Calculated properties

HSE06 run on monoclinic HfO2 (space group P2_1/c), W on the Hf site next to a vacancy on the Hf sublattice, charge -3, spin 1/2, about C1 symmetry, nucleus: W with 7 O at 1.81 to 2.31 Å, part of the defect and with the most spin (remark: transition-metal guests' couplings missed their lab check; the orbital term is left out, and may be large; the isotropic part lacks core polarization; in a test radical the isotropic part was over 25% off the all-electron value) finished: axial ¹⁸³W hyperfine coupling b (A∥ = a + 2b) = -33.5 MHz